First-principles data

interstitial H in amorphous Sn-Zn oxide (Sn:Zn = 1:1), charge -1, with H bonded to Zn at 1.74 Å, Sn at 1.77 Å, and 2.40 Å from the nearest O | r2SCAN (remark: a learned potential made the glass; this method's wavenumbers just missed their lab check) | highest hydrogen mode frequency, harmonic 1922 cm⁻¹ | net charge on H by Bader partitioning -0.45 e
an O vacancy holding one H in amorphous In-Ga-Sn-Zn oxide (In:Ga:Sn:Zn = 2:1:1:2), charge +1, with H bonded to Ga at 1.62 Å, Sn at 1.90 Å, and 2.51 Å from the nearest O | r2SCAN (remark: a learned potential made the glass; this method's wavenumbers just missed their lab check) | highest hydrogen mode frequency, harmonic 1912 cm⁻¹ | net charge on H by Bader partitioning -0.49 e
an O vacancy holding one H in amorphous Al-Sn-Zn oxide (Al:Sn:Zn = 1:2:4), charge -1, with H bonded to Zn at 1.68 Å, Zn at 1.71 Å, and 2.73 Å from the nearest O | r2SCAN (remark: a learned potential made the glass; this method's wavenumbers just missed their lab check) | highest hydrogen mode frequency, harmonic 1562 cm⁻¹ | net charge on H by Bader partitioning -0.45 e
H_O (one H on an O site) in amorphous In-Al-Zn oxide with In:Al:Zn = 3:1:2, charge -1, with H bonded to Zn at 1.78 Å, In at 1.85 Å, In at 2.44 Å, and 2.64 Å from the nearest O | r2SCAN (remark: a learned potential made the glass; this method's wavenumbers just missed their lab check) | highest hydrogen mode frequency, harmonic 1388 cm⁻¹ | net charge on H by Bader partitioning -0.49 e